water attack on the SiN_x model cluster Si(OH)3-NHSi(NH2)3 in the aqueous phase with rupture of the Si–N bond (3 further explicit waters, in pure water, associative path) was studied in ωB97M-V/SMD//B3LYP-D4 (remark: this method missed its lab check; the change with temperature is unreliable; ωB97M-V's Si-N barriers are far below those from measured etch rates), where its overall free-energy barrier ΔG‡ (80 °C, largest climb from the reactants or any earlier minimum) equals 88.7 kJ mol⁻¹, its common logarithm of the transition-state theory (TST) rate per bond per second in pure water at 80 °C equals -0.3, its overall free-energy barrier ΔG‡ (160 °C, largest climb from the reactants or any earlier minimum) equals 102.9 kJ mol⁻¹ and its common logarithm of the transition-state theory (TST) rate per bond per second in pure water at 160 °C equals 0.6.

Within ωB97M-V/SMD//B3LYP-D4, the aqueous cleavage of the Si-O bond of Si(CH=CH2)(CH3)2-OSiH3 (a cluster model of a silylated oxide or low-k film) by HF with H3O⁺ (3 further explicit waters, etchant at 1 mol/L, its parts already together, direct path with no adduct) (remark: this method missed its lab check; the change with temperature is unreliable) is found to have an overall free-energy barrier ΔG‡ (80 °C, largest climb from the reactants or any earlier minimum) of 89.5 kJ mol⁻¹ and a base-10 logarithm of the per-bond Eyring rate in s⁻¹ at 80 °C and a pre-associated etchant concentration of 1 mol L⁻¹ of -0.4.

H3O⁺-mediated hydrolytic cleavage of the Si-O linkage in Si(CH2Cl)(CH3)2-OSiH3, a cluster model for a silylated oxide or low-k dielectric film, in water (3 further explicit waters, etchant at 1 mol/L, direct path with no adduct) was studied in ωB97M-V/SMD//B3LYP-D4 (remark: this method missed its lab check; the change with temperature is unreliable; probably too high, as the hydronium must stay beside the bond), where its overall free-energy barrier ΔG‡ (80 °C, largest climb from the reactants or any earlier minimum) equals 105.6 kJ mol⁻¹, its decadic logarithm of the Eyring–Polanyi rate per bond in s⁻¹ at 80 °C with etchant at 1 mol dm⁻³ equals -2.8, its overall free-energy barrier ΔG‡ (160 °C, largest climb from the reactants or any earlier minimum) equals 118.2 kJ mol⁻¹ and its decadic logarithm of the Eyring–Polanyi rate per bond in s⁻¹ at 160 °C with etchant at 1 mol dm⁻³ equals -1.3.

Within ωB97M-V/SMD//B3LYP-D4, the aqueous cleavage of the Si-N bond of SiF3-NH2 (a cluster model of silicon nitride) by F⁻ (3 further explicit waters, etchant at 1 mol/L, associative path) (remark: this method missed its lab check; the change with temperature is unreliable; ωB97M-V's Si-N barriers are far below those from measured etch rates) is found to have an overall free-energy barrier ΔG‡ (80 °C, largest climb from the reactants or any earlier minimum) of 39.2 kJ mol⁻¹ and a decadic logarithm of the Eyring–Polanyi rate per bond in s⁻¹ at 80 °C with etchant at 1 mol dm⁻³ of 7.1.

Within ωB97M-V/SMD//B3LYP-D4, aqueous-phase Br2 oxidation of the Si-H bond, with Si(OSiH3)3-H as a cluster model of the native oxide of silicon (3 further explicit waters, etchant at 1 mol/L, one-step oxidation) (remark: this method missed its lab check; the change with temperature is unreliable) is found to have an overall free-energy barrier ΔG‡ (80 °C, largest climb from the reactants or any earlier minimum) of 75.0 kJ mol⁻¹ and a decadic logarithm of the Eyring–Polanyi rate per bond in s⁻¹ at 80 °C with etchant at 1 mol dm⁻³ of 1.8.

Within ωB97M-V/SMD//B3LYP-D4, the aqueous cleavage of the In-O bond of In(OH)2(H2O)-OIn(OH)2(H2O) (a cluster model of In2O3) by water (helped by NH3) (3 further explicit waters, etchant at 1 mol/L, hydrolysis) (remark: this method missed its lab check; the change with temperature is unreliable; rough, as its top isn't a saddle; the metal has fewer neighbors than in many solids, so may react far more easily than its film; the metal may hold too few waters; ωB97M-V's barriers on metals are below measured ones; forms with a further bridge, which can be much lower, were left out) is found to have an overall free-energy barrier ΔG‡ (80 °C, largest climb from the reactants or any earlier minimum) of 35.8 kJ mol⁻¹ and a decadic logarithm of the Eyring–Polanyi rate per bond in s⁻¹ at 80 °C with etchant at 1 mol dm⁻³ of 7.6.

the aqueous cleavage of the Si-O bond of Si(C(CH3)3)(CH3)2-OSiH3 (a cluster model of a silylated oxide or low-k film) by HF2⁻ (3 further explicit waters, etchant at 1 mol/L, direct path with no adduct) was studied in ωB97M-V/SMD//B3LYP-D4 (remark: this method missed its lab check; the change with temperature is unreliable), where its overall free-energy barrier ΔG‡ (80 °C, largest climb from the reactants or any earlier minimum) equals 106.1 kJ mol⁻¹ and its decadic logarithm of the Eyring–Polanyi rate per bond in s⁻¹ at 80 °C with etchant at 1 mol dm⁻³ equals -2.8.

the aqueous cleavage of the Ga-N bond of Ga(NH2)2(NH3)-NHGa(NH2)2(NH3) (a cluster model of GaN) by F⁻ (3 further explicit waters, etchant at 1 mol/L, a path on which the metal first binds the new group) was studied in ωB97M-V/SMD//B3LYP-D4 (remark: this method missed its lab check; the change with temperature is unreliable; the metal has fewer neighbors than in many solids, so may react far more easily than its film; the metal may hold too few waters; ωB97M-V's barriers on metals are below measured ones; forms with a further bridge, which can be much lower, were left out), where its overall free-energy barrier ΔG‡ (80 °C, largest climb from the reactants or any earlier minimum) equals 51.1 kJ mol⁻¹ and its decadic logarithm of the Eyring–Polanyi rate per bond in s⁻¹ at 80 °C with etchant at 1 mol dm⁻³ equals 5.3.

Si–H bond scission by F⁻(aq) in the silicon model cluster Si(SiH3)3–H (2 further explicit waters, etchant at 1 mol/L, associative path) was studied in ωB97M-V/SMD//B3LYP-D4 (remark: this method missed its lab check; the change with temperature is unreliable), where its overall free-energy barrier ΔG‡ (80 °C, largest climb from the reactants or any earlier minimum) equals 108.5 kJ mol⁻¹ and its decadic logarithm of the Eyring–Polanyi rate per bond in s⁻¹ at 80 °C with etchant at 1 mol dm⁻³ equals -3.2.

Within ωB97M-V/SMD//B3LYP-D4, the aqueous cleavage of the Sn-O bond of Sn(CH3)2(OH)-OSn(OH)2CH3 (a cluster model of a tin-oxo resist) by OH⁻ (3 further explicit waters, etchant at 1 mol/L, hydrolysis) (remark: this method missed its lab check; the change with temperature is unreliable; rough, as its top isn't a saddle; the metal has fewer neighbors than in many solids, so may react far more easily than its film; the metal may hold too few waters; ωB97M-V's barriers on metals are below measured ones; forms with a further bridge, which can be much lower, were left out) is found to have an overall free-energy barrier ΔG‡ (80 °C, largest climb from the reactants or any earlier minimum) of 15.6 kJ mol⁻¹ and a decadic logarithm of the Eyring–Polanyi rate per bond in s⁻¹ at 80 °C with etchant at 1 mol dm⁻³ of 10.6.

Within ωB97M-V/SMD//B3LYP-D4, the attack of HF2⁻, accompanied by NH4⁺, that cleaves the Ge–Si bond of Ge(SiH3)2(OH)-SiH3 (a molecular model of SiGe) in water (3 further explicit waters, etchant at 1 mol/L, its parts already together, direct path with no adduct) (remark: this method missed its lab check; the change with temperature is unreliable; ωB97M-V's barriers for Ge and SiGe are far above those from measured etch rates) is found to have an overall free-energy barrier ΔG‡ (80 °C, largest climb from the reactants or any earlier minimum) of 165.1 kJ mol⁻¹ and a base-10 logarithm of the per-bond Eyring rate in s⁻¹ at 80 °C and a pre-associated etchant concentration of 1 mol L⁻¹ of -11.6.

the Si-H bond of Si(OSiH3)2(SiH3)-H, a cluster model of silicon's native oxide, cleaved in water by HF2⁻ with NH4⁺ (3 further explicit waters, etchant at 1 mol/L, its parts already together, associative path) was studied in ωB97M-V/SMD//B3LYP-D4 (remark: this method missed its lab check; the change with temperature is unreliable), where its overall free-energy barrier ΔG‡ (80 °C, largest climb from the reactants or any earlier minimum) equals 72.9 kJ mol⁻¹ and its base-10 logarithm of the per-bond Eyring rate in s⁻¹ at 80 °C and a pre-associated etchant concentration of 1 mol L⁻¹ equals 2.1.

B–O bond breaking by H2PO4⁻(aq) in the BF2-OSi(OH)3 cluster model of borosilicate glass (3 further explicit waters, etchant at 1 mol/L, associative path) was studied in ωB97M-V/SMD//B3LYP-D4 (remark: this method missed its lab check; the change with temperature is unreliable; rough, as its top isn't a saddle), where its overall free-energy barrier ΔG‡ (80 °C, largest climb from the reactants or any earlier minimum) equals 71.7 kJ mol⁻¹, its decadic logarithm of the Eyring–Polanyi rate per bond in s⁻¹ at 80 °C with etchant at 1 mol dm⁻³ equals 2.3, its overall free-energy barrier ΔG‡ (160 °C, largest climb from the reactants or any earlier minimum) equals 71.0 kJ mol⁻¹ and its decadic logarithm of the Eyring–Polanyi rate per bond in s⁻¹ at 160 °C with etchant at 1 mol dm⁻³ equals 4.4.

the aqueous GeH3-H + NH2O⁻ reaction (Ge-H bond broken) (3 further explicit waters, etchant at 1 mol/L, direct path with no adduct) was studied in ωB97M-V/SMD//B3LYP-D4 (remark: this method missed its lab check; the change with temperature is unreliable; a lower path may exist; ωB97M-V's barriers for Ge and SiGe are far above those from measured etch rates), where its overall free-energy barrier ΔG‡ (80 °C, largest climb from the reactants or any earlier minimum) equals 124.2 kJ mol⁻¹ and its decadic logarithm of the Eyring–Polanyi rate per bond in s⁻¹ at 80 °C with etchant at 1 mol dm⁻³ equals -5.5.

the splitting of the silicon model compound SiF3-SiH2SiH3 at the Si-Si bond by the HF2⁻ anion in water (3 further explicit waters, etchant at 1 mol/L, associative path) was studied in ωB97M-V/SMD//B3LYP-D4 (remark: this method missed its lab check; the change with temperature is unreliable), where its overall free-energy barrier ΔG‡ (80 °C, largest climb from the reactants or any earlier minimum) equals 53.5 kJ mol⁻¹ and its decadic logarithm of the Eyring–Polanyi rate per bond in s⁻¹ at 80 °C with etchant at 1 mol dm⁻³ equals 5.0.

Within ωB97M-V/SMD//B3LYP-D4, aqueous-phase scission of the tungsten–oxygen bond in WO2(OH)-OWO2OH (a molecular model for WO3) by the OH⁻ ion (1 further explicit water, etchant at 1 mol/L, hydrolysis) (remark: this method missed its lab check; the change with temperature is unreliable; the metal has fewer neighbors than in many solids, so may react far more easily than its film; the metal may hold too few waters; with so few waters the barrier may be far off; ωB97M-V's barriers on metals are below measured ones; forms with a further bridge, which can be much lower, were left out) is found to have an overall free-energy barrier ΔG‡ (80 °C, largest climb from the reactants or any earlier minimum) of 32.1 kJ mol⁻¹ and a decadic logarithm of the Eyring–Polanyi rate per bond in s⁻¹ at 80 °C with etchant at 1 mol dm⁻³ of 8.1.

the HF-induced splitting of the Si–N bond in a water-solvated silicon nitride cluster (Si(NH2)3-NH2) (4 further explicit waters, etchant at 1 mol/L, associative path) was studied in ωB97M-V/SMD//B3LYP-D4 (remark: this method missed its lab check; the change with temperature is unreliable; ωB97M-V's Si-N barriers are far below those from measured etch rates), where its overall free-energy barrier ΔG‡ (80 °C, largest climb from the reactants or any earlier minimum) equals 22.3 kJ mol⁻¹ and its decadic logarithm of the Eyring–Polanyi rate per bond in s⁻¹ at 80 °C with etchant at 1 mol dm⁻³ equals 9.6.

the Si-O bond cleavage of Si(OH)2F-OH by aqueous OH⁻ (3 further explicit waters, etchant at 1 mol/L, associative path) was studied in ωB97M-V/SMD//B3LYP-D4 (remark: this method missed its lab check; the change with temperature is unreliable), where its overall free-energy barrier ΔG‡ (80 °C, largest climb from the reactants or any earlier minimum) equals 51.3 kJ mol⁻¹ and its decadic logarithm of the Eyring–Polanyi rate per bond in s⁻¹ at 80 °C with etchant at 1 mol dm⁻³ equals 5.3.

Within ωB97M-V/SMD//B3LYP-D4, the wet-etch step in which aqueous OH⁻ with N(CH3)4⁺ cleaves the Ge-Ge bond of Ge(OH)3-GeH3 (cluster model of Ge) (3 further explicit waters, etchant at 1 mol/L, its parts already together, associative path) (remark: this method missed its lab check; the change with temperature is unreliable; ωB97M-V's barriers for Ge and SiGe are far above those from measured etch rates) is found to have an overall free-energy barrier ΔG‡ (80 °C, largest climb from the reactants or any earlier minimum) of 80.6 kJ mol⁻¹ and a base-10 logarithm of the per-bond Eyring rate in s⁻¹ at 80 °C and a pre-associated etchant concentration of 1 mol L⁻¹ of 0.9.

Within ωB97M-V/SMD//B3LYP-D4, the H3O⁺ acid hydrolysis of the Si-H bond in Si(SiH3)(OH)2-H in aqueous solution (Si cluster model) (3 further explicit waters, etchant at 1 mol/L, direct path with no adduct) (remark: this method missed its lab check; the change with temperature is unreliable; probably too high, as the hydronium must stay beside the bond) is found to have an overall free-energy barrier ΔG‡ (80 °C, largest climb from the reactants or any earlier minimum) of 124.3 kJ mol⁻¹, a decadic logarithm of the Eyring–Polanyi rate per bond in s⁻¹ at 80 °C with etchant at 1 mol dm⁻³ of -5.5, an overall free-energy barrier ΔG‡ (160 °C, largest climb from the reactants or any earlier minimum) of 139.5 kJ mol⁻¹ and a decadic logarithm of the Eyring–Polanyi rate per bond in s⁻¹ at 160 °C with etchant at 1 mol dm⁻³ of -3.9.

Within ωB97M-V/SMD//B3LYP-D4, the attack of HF2⁻, accompanied by NH4⁺, that cleaves the Ge–Si bond of GeH(OH)2-SiH3 (a molecular model of SiGe) in water (3 further explicit waters, etchant at 1 mol/L, its parts already together, associative path) (remark: this method missed its lab check; the change with temperature is unreliable; ωB97M-V's barriers for Ge and SiGe are far above those from measured etch rates) is found to have an overall free-energy barrier ΔG‡ (80 °C, largest climb from the reactants or any earlier minimum) of 161.3 kJ mol⁻¹ and a base-10 logarithm of the per-bond Eyring rate in s⁻¹ at 80 °C and a pre-associated etchant concentration of 1 mol L⁻¹ of -11.0.

Within ωB97M-V/SMD//B3LYP-D4, the cleavage of the Si-H bond of SiH(GeH3)2-H (a cluster model of SiGe) by HF2⁻ with NH4⁺ in aqueous solution (3 further explicit waters, etchant at 1 mol/L, its parts already together, associative path) (remark: this method missed its lab check; the change with temperature is unreliable) is found to have an overall free-energy barrier ΔG‡ (80 °C, largest climb from the reactants or any earlier minimum) of 92.6 kJ mol⁻¹ and a base-10 logarithm of the per-bond Eyring rate in s⁻¹ at 80 °C and a pre-associated etchant concentration of 1 mol L⁻¹ of -0.8.

the oxidation of In(OH)2(H2O)-PH2 (cluster representation of InP) at its In–P bond by the aqueous H2O2/H3O⁺ system (3 further explicit waters, etchant at 1 mol/L, its parts already together, multistep oxidation) was studied in ωB97M-V/SMD//B3LYP-D4 (remark: this method missed its lab check; the change with temperature is unreliable; probably too high, as this functional overestimates saddles with a long O-O bond; the metal has fewer neighbors than in many solids, so may react far more easily than its film; the metal may hold too few waters; ωB97M-V's barriers on metals are below measured ones), where its overall free-energy barrier ΔG‡ (80 °C, largest climb from the reactants or any earlier minimum) equals 108.8 kJ mol⁻¹ and its base-10 logarithm of the per-bond Eyring rate in s⁻¹ at 80 °C and a pre-associated etchant concentration of 1 mol L⁻¹ equals -3.2.

the aqueous cleavage of the Si-H bond of SiH2(CH3)-H (a cluster model of hydrogen-rich SiC or SiCO) by water (3 further explicit waters, in pure water, direct path with no adduct) was studied in ωB97M-V/SMD//B3LYP-D4 (remark: this method missed its lab check; the change with temperature is unreliable), where its overall free-energy barrier ΔG‡ (80 °C, largest climb from the reactants or any earlier minimum) equals 147.4 kJ mol⁻¹, its common logarithm of the transition-state theory (TST) rate per bond per second in pure water at 80 °C equals -8.9, its overall free-energy barrier ΔG‡ (160 °C, largest climb from the reactants or any earlier minimum) equals 160.1 kJ mol⁻¹ and its common logarithm of the transition-state theory (TST) rate per bond per second in pure water at 160 °C equals -6.4.

Within ωB97M-V/SMD//B3LYP-D4, the Si-O bond cleavage of Si(OH)3-OH by aqueous OH⁻ (1 further explicit water, etchant at 1 mol/L, associative path) (remark: this method missed its lab check; the change with temperature is unreliable; with so few waters the barrier may be far off) is found to have an overall free-energy barrier ΔG‡ (80 °C, largest climb from the reactants or any earlier minimum) of 48.9 kJ mol⁻¹ and a decadic logarithm of the Eyring–Polanyi rate per bond in s⁻¹ at 80 °C with etchant at 1 mol dm⁻³ of 5.6.

Within ωB97M-V/SMD//B3LYP-D4, the aqueous cleavage of the Si-Si bond of Si(SiH3)F2-SiH3 (a cluster model of silicon) by HF2⁻ (2 further explicit waters, etchant at 1 mol/L, associative path) (remark: this method missed its lab check; the change with temperature is unreliable) is found to have an overall free-energy barrier ΔG‡ (80 °C, largest climb from the reactants or any earlier minimum) of 63.3 kJ mol⁻¹ and a decadic logarithm of the Eyring–Polanyi rate per bond in s⁻¹ at 80 °C with etchant at 1 mol dm⁻³ of 3.5.

Within ωB97M-V/SMD//B3LYP-D4, the Si-N bond-breaking reaction in wet etching of silicon nitride by aqueous H3PO4 plus H3O⁺ (cluster model Si(NHSiH3)(NH2)2-NHSiH3) (3 further explicit waters, etchant at 1 mol/L, its parts already together, associative path) (remark: this method missed its lab check; the change with temperature is unreliable; probably overstates the barrier, as another protonated group would leave first; ωB97M-V's Si-N barriers are far below those from measured etch rates) is found to have an overall free-energy barrier ΔG‡ (80 °C, largest climb from the reactants or any earlier minimum) of 39.5 kJ mol⁻¹, a base-10 logarithm of the per-bond Eyring rate in s⁻¹ at 80 °C and a pre-associated etchant concentration of 1 mol L⁻¹ of 7.0, an overall free-energy barrier ΔG‡ (160 °C, largest climb from the reactants or any earlier minimum) of 42.1 kJ mol⁻¹ and a base-10 logarithm of the per-bond Eyring rate in s⁻¹ at 160 °C and a pre-associated etchant concentration of 1 mol L⁻¹ of 7.9.

Within ωB97M-V/SMD//B3LYP-D4, Si-N bond breaking by HF(aq) plus H3O⁺(aq) in SiCN modeled as a Si(OH)3-N(CH3)SiH3 cluster (3 further explicit waters, etchant at 1 mol/L, its parts already together, associative path) (remark: this method missed its lab check; the change with temperature is unreliable; ωB97M-V's Si-N barriers are far below those from measured etch rates) is found to have an overall free-energy barrier ΔG‡ (80 °C, largest climb from the reactants or any earlier minimum) of 22.3 kJ mol⁻¹ and a base-10 logarithm of the per-bond Eyring rate in s⁻¹ at 80 °C and a pre-associated etchant concentration of 1 mol L⁻¹ of 9.6.

Within ωB97M-V/SMD//B3LYP-D4, Ge–Ge bond breaking in GeH(GeH3)(OH)–GeH3 by F⁻ accompanied by NH4⁺ in aqueous medium, a molecular model of germanium (3 further explicit waters, etchant at 1 mol/L, its parts already together, direct path with no adduct) (remark: this method missed its lab check; the change with temperature is unreliable; ωB97M-V's barriers for Ge and SiGe are far above those from measured etch rates) is found to have an overall free-energy barrier ΔG‡ (80 °C, largest climb from the reactants or any earlier minimum) of 133.9 kJ mol⁻¹ and a base-10 logarithm of the per-bond Eyring rate in s⁻¹ at 80 °C and a pre-associated etchant concentration of 1 mol L⁻¹ of -6.9.

the aqueous cleavage of the Si-Si bond of SiH2-Si on an edge of a ten-atom silicon cage capped with H, as on a (100) face (a cluster model of silicon), by HF2⁻ with NH4⁺ (3 further explicit waters, etchant at 1 mol/L, its parts already together, associative path) was studied in ωB97M-V/SMD//B3LYP-D4 (remark: this method missed its lab check; the change with temperature is unreliable; rough, as its top isn't a saddle; B3LYP-D4 and ωB97M-V disagree, so the saddle may be misplaced), where its overall free-energy barrier ΔG‡ (80 °C, largest climb from the reactants or any earlier minimum) equals 110.2 kJ mol⁻¹ and its base-10 logarithm of the per-bond Eyring rate in s⁻¹ at 80 °C and a pre-associated etchant concentration of 1 mol L⁻¹ equals -3.4.

the Si–O bond-breaking reaction with two HF in aqueous etching of SiO2, modeled by the Si(OSiH3)(OH)F-OSiH3 cluster (3 further explicit waters, etchant at 1 mol/L, its parts already together, associative path) was studied in ωB97M-V/SMD//B3LYP-D4 (remark: this method missed its lab check; the change with temperature is unreliable), where its overall free-energy barrier ΔG‡ (80 °C, largest climb from the reactants or any earlier minimum) equals 59.2 kJ mol⁻¹ and its base-10 logarithm of the per-bond Eyring rate in s⁻¹ at 80 °C and a pre-associated etchant concentration of 1 mol L⁻¹ equals 4.1.

the aqueous cleavage of the Si-H bond of SiH-H on an edge of a ten-atom cage cut from silicon and capped with H, as on a (100) face (a cluster model of silicon) by OH⁻ with N(CH3)4⁺ (3 further explicit waters, etchant at 1 mol/L, its parts already together, associative path) was studied in ωB97M-V/SMD//B3LYP-D4 (remark: this method missed its lab check; the change with temperature is unreliable; B3LYP-D4 and ωB97M-V disagree, so the saddle may be misplaced), where its overall free-energy barrier ΔG‡ (80 °C, largest climb from the reactants or any earlier minimum) equals 62.3 kJ mol⁻¹ and its base-10 logarithm of the per-bond Eyring rate in s⁻¹ at 80 °C and a pre-associated etchant concentration of 1 mol L⁻¹ equals 3.7.